Simulation summary

a free-standing (100) film of 8 cation layers cut from tetragonal (P42/nmc) ZrO2, indexed on a 3.6 × 3.6 × 5.2 Å cell, 1×2 cell, bare by r2SCAN+rVV10 (remark: not checked against measurements; it may have no barrier to the lower form; only metastable) -> mean d(M–O_2c) on the higher-E<sub>vac</sub> face 2.06 angstrom, mean Bader charge on O atoms coordinated to 2 cations on the higher-vacuum-level face -1.26 e, mean d(M–O_3c) on the higher-E<sub>vac</sub> face 2.17 angstrom, mean Bader charge on O atoms coordinated to 3 cations on the higher-vacuum-level face -1.31 e
a free-standing (100) film of 6 cation layers cut from non-polar orthorhombic (Pbcn) HfO2, indexed on a 4.9 × 5.7 × 5.2 Å cell, at +1.5% biaxial strain, bare by r2SCAN+rVV10 (remark: not checked against measurements) -> mean surface M–(μ_2-O) bond distance 1.96 angstrom, avg. Bader charge of surface O (CN = 2) -1.22 e, mean surface M–(μ_3-O) bond distance 2.08 angstrom, avg. Bader charge of surface O (CN = 3) -1.30 e
freestanding Hf<sub>0.5</sub>Zr<sub>0.5</sub>O<sub>2</sub> membrane with (201) faces and 7 cation layers, derived from the antipolar orthorhombic Pbca polymorph, orientation given in the axes of a 10.0 × 5.2 × 5.1 Å cell, Hf planes alternating with Zr planes, both faces clean by r2SCAN+rVV10 (remark: not checked against measurements) -> mean M–(μ_2-O) bond distance on the face with the lower vacuum energy level 2.05 angstrom, mean Bader partial charge of O with cation coordination number 2 at the lower-vacuum-level termination -1.33 e, mean M–(μ_3-O) bond distance on the face with the lower vacuum energy level 2.13 angstrom, mean Bader partial charge of O with cation coordination number 3 at the lower-vacuum-level termination -1.31 e